First-principles data

- Mg2K3Cl7 [I4/mmm]: TDDFT on the F centre (PBE0, in an embedded cluster) mean energy of the F centre's absorption band by TDDFT 2.81 eV, photon energy of the lowest part of the F centre's band by TDDFT 2.68 eV, splitting of the F centre's band by TDDFT 0.19 eV